Simulation summary

## Mn₄AuC₂As [#187]
DFT (r2SCAN) results
elastic constant (C11): 271 GPa
elastic constant (C12): 104 GPa
elastic constant (C13): 117 GPa
elastic constant (C33): 271 GPa
elastic constant (C44): 87.7 GPa

## tin vanadium fluoride SnVF₄ [#15]
r2SCAN+U results
elastic constant (C44): 18.6 GPa
elastic constant (C55): 22.2 GPa
elastic constant (C66): 26.9 GPa
elastic constant (C15): 2.0 GPa
elastic constant (C25): -1.4 GPa
elastic constant (C35): 3.5 GPa